Simulation summary

KNaAs2O6 (C2/c) was studied in r2SCAN meta-GGA, where its mean atomic volume equals 15 Å3/atom.